DFT results

According to r2SCAN meta-GGA, Mg8Al16O31 in R3m has a density of 3.53 g/cm³, an energy above competing phases of 30 meV/atom and a cohesive energy of 6.08 eV/atom. At the HSE06 hybrid DFT level, HfV₄O₁₂ in R3c shows a net magnetic moment of 0.00 μB per atom. According to r2SCANh, MoTe15O48 in R-3 has a volume of 11.4 Å³ per atom. At the r2SCAN meta-GGA level, the (001) surface of Sr2Sc7Hf2In3C3O2 in Pmm2 shows a surface energy of 0.37 J/m². At the r2SCAN+U level, MgNi₂O₄ in P2/m shows a volume of 10.0 Å³ per atom. At the r2SCAN meta-GGA level, Ta₃GaB in Cmcm shows a density of 13.98 g/cm³, an energy above competing phases of 227 meV/atom, a cohesive energy of 6.91 eV/atom and a states at Fermi level of 0.75 per eV per atom. At the r2SCAN meta-GGA level, BaSc₈As₂Se₈ in P2/m shows a formation energy of -1.89 eV per atom. At the r2SCAN+U level, Ti11IrO24 in C2 shows an energy above competing phases of 46 meV/atom. According to r2SCAN meta-GGA, NdCu₂Si₂ in I4/mmm has a shear modulus of 80 GPa and a Young's modulus of 196 GPa. At the r2SCAN meta-GGA level, Ra₄TiO₆ in Amm2 shows a net magnetic moment of 0.00 μB per atom. At the HSE06 hybrid DFT level, MgZnTeSe in P3m1 shows a volume of 27.8 Å³ per atom. At the r2SCAN meta-GGA level, Mn₂Fe₅AuN₇ in R3m shows a largest atomic moment of 3.14 μB, a magnetisation of 0.00 T, a size of the spin polarisation at Fermi level of 0.00 % and a lead of parallel spins over the best other order of -455 meV per magnetic atom. According to r2SCAN meta-GGA, the (112̄0) surface plane of Mg₃NiSbTe₂ in R3m (remark: on (11−20), next to Ni) has a barrier to splitting adsorbed H2 in r2SCAN of 0.04 eV and a transition-state energy for splitting H2 in r2SCAN of -0.45 eV. At the GGA-PBEsol level, La11Se12S4 in P-4 shows a bulk modulus of 69 GPa. According to BEEF-vdW, Ca₂Pd₉Hg in P4/mmm (compare: mixture) has a formation energy in BEEF-vdW of -0.380 eV per atom, a spread of the formation energy over BEEF-vdW's ensemble of 0.120 eV per atom, a spread of the energy above the mixture of its competing phases of 51 meV per atom and a share of the ensemble in which it lies below the mixture of its competing phases of 33 %. According to r2SCAN meta-GGA, YScSiS in Cmcm has a formation energy of -1.59 eV per atom.